DFT results

[r2SCAN+rVV10] amorphous Al2O3 with 7.2 OH per 100 Å² of surface, reaction MoF6 → MoF5* + F* at a full inhibitor layer of bis(dimethylamino)dimethylsilane (bound by SiMe2(NMe2)2 + H* → SiC4H12N* + C2H7N; 1.8 per nm²), slab cell with a surface area of 1.11 nm² (remark: not checked against measurements; from a constrained structure, not a true saddle; one patch of a glass that a learned potential made; other bonds change too; the slab has a lower form; the top may be a constrained point on the way into the layer): shift of the transition-state energy by the inhibitor (inhibited less uninhibited surface, each at its best site) = 0.64 eV